crystal & theory & r(Al···F) of the scissile bond in the transition structure [Å] & magnitude of the TS imaginary frequency with the slab atoms held fixed [cm⁻¹] & q_Bader(ads) at the TS [e] & ZPE correction to the forward barrier [eV] \\
\hline
splitting of adsorbed Al(N(CH3)2)3F into surface-bound Al(N(CH3)2)3 and one fluorine adatom on the aluminum-terminated (110) face of Al3Ti & rev-vdW-DF2 & 2.34 & 87 & -1.59 & -0.08 \\
*AlClF2 → *AlClF + *F on Al3Ta(110) (Al-terminated) & rev-vdW-DF2 & 2.60 & 117 & -1.32 & -0.03 \\
*AlF3 → *AlF2 + *F on RuAl(100) (Al-terminated) & rev-vdW-DF2 & 3.37 & 91 & -2.00 & -0.06 \\
the reaction Al(CH3CH(CH2)CH3)2F* → Al(CH3CH(CH2)CH3)2* + F* on Al/Rh-terminated RhAl(110) & rev-vdW-DF2 & 4.27 & 44 & -0.33 & -0.01 \\